Computed values

PET-OMAD-S (machine-learned potential) gives Al2PAs in R3m (-0.8% biaxial strain in the (10-10) plane) a cell volume per atom of 21.4 Å^3/atom.

PBEsol predicts that Sc2HfAs3 in I4/mmm has a cell volume per atom of 19.6 Å^3/atom.

PBEsol predicts that Ca2IrAlO6 in C2/m (remark: doubtful) has a cell volume per atom of 10.8 Å^3/atom.

GFN1-xTB (tight binding) gives Al6As5Sb in Pm a cell volume per atom of 22.3 Å^3/atom.

LDA predicts that RuAg2O2F4 in C2/m has a cell volume per atom of 13.6 Å^3/atom.

EAM (force field) gives FePt6Ni in P4/mmm (ε_biax = -2% in the (001) plane) a cell volume per atom of 13.7 Å^3/atom.

optPBE-vdW gives CdSnAsSb in Cc a cell volume per atom of 33.1 Å^3/atom.

rSCAN predicts that GeBi2Se2Te2 in R-3m has a cell volume per atom of 28.9 Å^3/atom.